{"compound": "(101̄2)-oriented Mn5Si3-type pentaniobium trisilicide surface", "method": "r²SCAN", "specific surface energy [J/m²]": 2.0}
{"compound": "ZnTe (zinc telluride)", "space_group": "P6₄22", "method": "r2SCAN+rVV10", "modulus of rigidity (G) [GPa]": 31, "elastic modulus (E) [GPa]": 80, "experiment": "ZnTe (F-43m): shear modulus = 23 GPa (polycrystal, 298 K), Young's modulus = 60 GPa (polycrystal, 298 K)"}
{"compound": "FeGe₂ (iron digermanide)", "space_group": "I4/mcm", "system": "(1 1 2) face", "method": "r²SCAN", "electron work function [eV]": 4.3}
{"compound": "(112̄6)-oriented HfTi₂MnCo₈ surface", "space_group": "R3m", "method": "r²SCAN", "specific surface energy [J/m²]": 2.5}
{"compound": "AgMgGaTe₃", "space_group": "Cc", "method": "r²SCAN", "bulk modulus B_0 [GPa]": 42}
{"compound": "Tl₃PmSe₃", "space_group": "P2₁/m", "method": "r2SCAN+rVV10", "formation enthalpy [eV atom⁻¹]": -1.1}
{"compound": "ZnAlSbTe", "space_group": "R3m", "method": "G₀W₀@HSE06", "E_g^dir − E_g (HSE06+G0W0) [eV]": 0.00}
{"compound": "HfMoO4", "space_group": "P2/c", "method": "r2SCAN0", "computed E_g (direct) [eV]": 3.03, "crystal density [g/cm³]": 7.99, "signed distance to the hull of all other phases (positive above) [meV/atom]": 66}